Calculated properties

Calculations on Pb$_3$Cd$_2$Se$_5$ (lead cadmium selenide) (R$\bar{3}$m) (uniaxially strained by +2% along [11$\bar{2}$0], zero transverse strain) with HSE06 yield a theoretical bandgap energy of 0.90 eV. With MACE-MPA-0 (machine-learned potential), we obtain for Fe$_2$CrCSn (P4/mmm) a compression modulus of 157 GPa. Calculations on AuIn$_4$ intermetallic (I4$_1$/a) with r²SCAN yield a ρ$_{calc}$ of 8.825 g/cc, a nearest-neighbor distance averaged over all atoms of 2.871 Å, a length of lattice vector a of 6.261 Å, a c-axis lattice parameter of 12.60 Å and a mean In-site bond distance (CN = 11) of 3.262 Å. With PBEsol, we obtain for GaAgSe$_2$O$_8$ (C2/m) (uniaxial strain ∥ [001]: +2.4%) a m$_e$* of 0.42 m_e. Calculations on Pd$_2$Al intermetallic (C2/m) with PBEsol yield a formation energy per atom of -0.79 eV per atom. Calculations on Na$_2$PdS$_2$ (sodium palladium sulfide) (Cmc2$_1$) with PET-OMat-S (machine-learned potential) yield a mean atomic volume of 20.5 Å³/atom. With PBEsol, we obtain for TaTiCo$_6$ intermetallic (Pmm2) a lowest optical phonon frequency at Γ (imaginary shown as negative) of 121.4 1/cm. With HSE06, we obtain for K4In4As3P (P1) a theoretical E$_g$ (direct) of 1.182 eV and an orientationally averaged effective hole mass (harmonic average) of 0.731 m_e. With r²SCAN, we obtain for TiTa$_3$C$_2$ (titanium tantalum carbide) (C2/m) a theoretical bandgap energy of 0.00 eV. Calculations on SrMgAg$_2$In$_2$ intermetallic (P$\bar{3}$m1) with r²SCAN yield a mean atomic volume of 24.9 Å³/atom. With PBEsol, we obtain for Ti$_4$NbMoNi$_2$ intermetallic (P4/mmm) a mean atomic volume of 14.5 Å³/atom. With PBEsol+DMFT, we obtain for Ag$_3$CuRu$_2$ intermetallic (Amm2) (ε$_{biax}$ = -0.75% in the (001) plane) a maximum long-time d-shell magnetic moment in the paramagnetic phase of 0.852 μB, a max. instantaneous d moment of 1.732 μB and an effective mass enhancement of 1.793.